Computed values

Formula, Space group, Functional, Volume [Å³ per atom]
TaNbN2, Pc, PET-OMAD-S (machine-learned potential), 11
Ga6TeS2Se3, P321, PET-OMAD-S+D3(BJ) (machine-learned potential), 23